Calculated properties

## a-Ga-Zn-O (cation ratio Ga:Zn = 1:2), Ga atom (neighbours O at 1.85, 1.86 and 1.93 Å; H at 1.54 Å; nearest metal Zn at 3.15 Å; 1.54 Å from the defect) at an O vacancy holding one H (charge +1; as H on metal; the missing O was bonded to 2 Ga and 2 Zn; nearest metals Ga at 1.7 Å, Zn at 2.5 Å, Zn at 2.7 Å, Zn at 3.4 Å and Ga at 3.6 Å)
DFT (r2SCAN) results
remark: such values missed their lab check; a learned potential made the glass; includes a lasting rearrangement of the glass
quadrupole interaction constant C_Q of the ⁷¹Ga nucleus: -28.6 MHz
asymmetry parameter of the nuclear quadrupole interaction: 0.36

## amorphous-phase InGaZnO$_{4}$, Ga atom (bonded to 4 O; 2.82 Å from the defect) at an O vacancy holding one H (charge -1; as H on metal; the missing O was bonded to 1 In, 1 Ga and 2 Zn; nearest metals Ga at 1.7 Å, Zn at 2.0 Å, Zn at 2.4 Å, In at 3.1 Å and Ga at 3.2 Å)
HSE06 on r²SCAN geometries results
remark: such values missed their lab check; a learned potential made the glass; it may ionize in a larger cell; metals trap two of the electrons, and in HSE06 such forms are almost never as stable as charge +1
quadrupole interaction constant C_Q of the ⁷¹Ga nucleus: -17.5 MHz

## a-In-Ga-O (cation ratio In:Ga = 3:1), Ga atom (neighbours O at 1.87, 1.89 and 1.89 Å; H at 1.53 Å; nearest metal In at 3.00 Å; 1.53 Å from the defect) at interstitial H (charge -1; as H on metal; nearest metals Ga at 1.5 Å, In at 2.3 Å, In at 2.5 Å, In at 3.3 Å and Ga at 3.4 Å)
LAK on r²SCAN geometries results
remark: such values missed their lab check; a learned potential made the glass; usually not the lowest form at this charge; includes a lasting rearrangement of the glass
quadrupole interaction constant C_Q of the ⁷¹Ga nucleus: -19.5 MHz
asymmetry parameter of the nuclear quadrupole interaction: 0.71

## amorphous mixed oxide of indium, gallium and zinc in the atomic proportions 2:3:1, Ga atom (bonded to 4 O; 3.38 Å from the defect) at an O vacancy holding two H (charge 0; as two H on metals; the missing O was bonded to 1 In and 2 Ga; nearest metals Ga at 1.8 Å, In at 2.1 Å, Ga at 2.5 Å, Zn at 3.3 Å and Ga at 3.4 Å)
LAK on r²SCAN geometries results
remark: such values missed their lab check; a learned potential made the glass; the sign means little, as η is near 1
quadrupole interaction constant C_Q of the ⁷¹Ga nucleus: 10.8 MHz

## amorphous mixed oxide of indium, gallium and zinc in the atomic proportions 1:2:1, Ga atom (bonded to 5 O; to 4 O without the defect; 2.55 Å from the defect) at an O vacancy holding two H (charge +2; as one H on metal and a hydroxyl; the missing O was bonded to 1 In, 2 Ga and 1 Zn; nearest metals Ga at 1.7 Å, Ga at 2.2 Å, In at 2.4 Å, Zn at 2.5 Å and Zn at 3.6 Å)
HSE06 on r²SCAN geometries results
remark: such values missed their lab check; a learned potential made the glass
quadrupole interaction constant C_Q of the ⁷¹Ga nucleus: -14.1 MHz

## a-In-Ga-O (cation ratio In:Ga = 1:1), Ga atom (with a share of the trapped electrons; neighbours O at 1.92, 1.99, 2.06 and 2.16 Å; nearest metal Ga at 2.56 Å; 1.7 Å from the defect) at an O vacancy (charge 0; the missing O was bonded to 1 In and 2 Ga; nearest metals Ga at 1.7 Å, Ga at 1.7 Å, In at 2.5 Å, In at 2.9 Å and Ga at 3.2 Å)
HSE06 on r²SCAN geometries results
remark: such values missed their lab check; a learned potential made the glass
quadrupole interaction constant C_Q of the ⁷¹Ga nucleus: -19.0 MHz
asymmetry parameter of the nuclear quadrupole interaction: 0.49

## amorphous In-Ga-Zn oxide (In:Ga:Zn = 1:3:6), Ga atom (bonded to 4 O; to 5 O without the defect; 3.23 Å from the defect) at interstitial H (charge +1; as a hydroxyl; nearest metals Zn at 2.4 Å, Zn at 2.5 Å, Zn at 2.6 Å, Zn at 2.8 Å and Zn at 2.9 Å)
DFT (r2SCAN) results
remark: such values missed their lab check; a learned potential made the glass; includes a lasting rearrangement of the glass
quadrupole interaction constant C_Q of the ⁷¹Ga nucleus: 23.4 MHz
asymmetry parameter of the nuclear quadrupole interaction: 0.50

## a-Ga-Zn-O (cation ratio Ga:Zn = 2:1), Ga atom (bonded to 4 O; 3.30 Å from the defect) at an O vacancy holding two H (charge +2; as one H on metal and a hydroxyl; the missing O was bonded to 3 Ga; nearest metals Ga at 1.6 Å, Ga at 2.0 Å, Ga at 2.3 Å, Zn at 3.1 Å and Ga at 3.2 Å)
DFT (r2SCAN) results
remark: such values missed their lab check; a learned potential made the glass
quadrupole interaction constant C_Q of the ⁷¹Ga nucleus: -17.3 MHz
asymmetry parameter of the nuclear quadrupole interaction: 0.80

## amorphous mixed oxide of indium, gallium and zinc in the atomic proportions 2:1:1, Ga atom (neighbours O at 1.88, 1.89, 1.99 and 2.23 Å; H at 1.64 Å; nearest metal Zn at 2.93 Å; 1.64 Å from the defect) at an O vacancy holding one H (charge -1; as H on metal; the missing O was bonded to 1 In, 1 Ga and 1 Zn; nearest metals In at 2.2 Å, In at 2.6 Å, Ga at 3.3 Å, Zn at 3.6 Å and Ga at 3.8 Å)
HSE06 on r²SCAN geometries results
remark: such values missed their lab check; a learned potential made the glass; it may ionize in a larger cell; metals trap two of the electrons, and in HSE06 such forms are almost never as stable as charge +1; includes a lasting rearrangement of the glass
quadrupole interaction constant C_Q of the ⁷¹Ga nucleus: -26.3 MHz
asymmetry parameter of the nuclear quadrupole interaction: 0.65

## amorphous Ga-Zn oxide (Ga:Zn = 1:1), Ga atom (bonded to 4 O at 1.82 to 1.88 Å), defect-free, quenched sample 2
HSE06 on r²SCAN geometries results
remark: such values missed their lab check; a learned potential made the glass
quadrupole interaction constant C_Q of the ⁷¹Ga nucleus: 14.6 MHz

## a-In-Ga-O (cation ratio In:Ga = 1:5), Ga atom (neighbours O at 1.85, 1.86, 1.88 and 1.90 Å; nearest metal Ga at 2.77 Å; 3.15 Å from the defect) at an O vacancy (charge +2; the missing O was bonded to 3 Ga; nearest metals Ga at 2.1 Å, Ga at 2.6 Å, Ga at 2.7 Å, Ga at 3.1 Å and Ga at 3.4 Å)
HSE06 on r²SCAN geometries results
remark: such values missed their lab check; a learned potential made the glass; includes a lasting rearrangement of the glass; the sign means little, as η is near 1
quadrupole interaction constant C_Q of the ⁷¹Ga nucleus: 11.0 MHz
asymmetry parameter of the nuclear quadrupole interaction: 0.91

## amorphous mixed oxide of indium, gallium and zinc in the atomic proportions 1:3:2, Ga atom (bonded to 5 O; 3.97 Å from the defect) at interstitial H (charge -1; as H on metal; nearest metals In at 1.7 Å, Zn at 1.9 Å, Ga at 2.3 Å, Ga at 2.9 Å and In at 3.3 Å)
DFT (r2SCAN) results
remark: such values missed their lab check; a learned potential made the glass; usually not the lowest form at this charge
quadrupole interaction constant C_Q of the ⁷¹Ga nucleus: -7.8 MHz
asymmetry parameter of the nuclear quadrupole interaction: 0.73

## amorphous mixed oxide of indium, gallium and zinc in the atomic proportions 2:2:1, Ga atom (bonded to 5 O; 3.45 Å from the defect) at interstitial H (charge -1; as a hydroxyl; nearest metals Ga at 2.4 Å, In at 2.6 Å, In at 2.6 Å, In at 2.6 Å and In at 2.9 Å)
LAK on r²SCAN geometries results
remark: such values missed their lab check; a learned potential made the glass; it may ionize in a larger cell; metals trap two of the electrons, and in HSE06 such forms are almost never as stable as charge +1; the sign means little, as η is near 1
quadrupole interaction constant C_Q of the ⁷¹Ga nucleus: -17.5 MHz

## amorphous mixed oxide of indium, gallium and zinc in the atomic proportions 3:1:2, Ga atom (bonded to 5 O; 3.29 Å from the defect) at an O vacancy holding one H (charge -1; as H on metal; the missing O was bonded to 3 In and 1 Zn; nearest metals In at 1.7 Å, In at 2.1 Å, In at 2.5 Å, In at 2.7 Å and Zn at 3.7 Å)
DFT (r2SCAN) results
remark: such values missed their lab check; a learned potential made the glass; it may ionize in a larger cell; metals trap two of the electrons, and in HSE06 such forms are almost never as stable as charge +1
quadrupole interaction constant C_Q of the ⁷¹Ga nucleus: 10.8 MHz
asymmetry parameter of the nuclear quadrupole interaction: 0.68

## amorphous-phase Ga$_{2}$O$_{3}$, Ga atom (bonded to 4 O; to 5 O without the defect; 3.53 Å from the defect) at an O vacancy holding one H (charge -1; as H on metal; the missing O was bonded to 3 Ga; nearest metals Ga at 1.5 Å, Ga at 1.7 Å, Ga at 2.2 Å, Ga at 2.9 Å and Ga at 3.4 Å)
DFT (r2SCAN) results
remark: such values missed their lab check; a learned potential made the glass; metals trap two of the electrons, and in HSE06 such forms are almost never as stable as charge +1; includes a lasting rearrangement of the glass
quadrupole interaction constant C_Q of the ⁷¹Ga nucleus: -11.1 MHz
asymmetry parameter of the nuclear quadrupole interaction: 0.64

## amorphous mixed oxide of indium, gallium and zinc in the atomic proportions 4:2:3, Ga atom (bonded to 5 O at 1.89 to 2.14 Å), sample 1, generated by quenching, no defect introduced
r²SCAN with semicore states results
remark: such values missed their lab check; a learned potential made the glass
quadrupole interaction constant C_Q of the ⁷¹Ga nucleus: 5.1 MHz